Crystal  Symmetry  Case  Method  Result
tetragonal SnGe2N4  I-42d  In substitutional on Sn, on 1 of 4 sublattice sites  DFT-r2SCAN  lattice constant a 7.017 Å; lattice constant c 7.120 Å; mean distance from the doped site to its 4 nearest neighbours 2.100 Å; change in volume per atom 0.912 %
TiPt4Se10  P-3m1  -  r2SCAN+D3(BJ)  lattice constant a 3.696 Å; lattice constant c 27.17 Å
tetragonal Pd5Zn2Al  I4/mmm  -  DFT-r2SCAN  lattice constant a 4.048 Å; lattice constant c 13.89 Å; density 10.07 g/cm³; mean distance to the nearest neighbour 2.630 Å; shortest distance between two atoms 2.598 Å
hexagonal Ta9Co2S6  P-62m  -  DFT-r2SCAN  lattice constant a 10.22 Å; lattice constant c 3.344 Å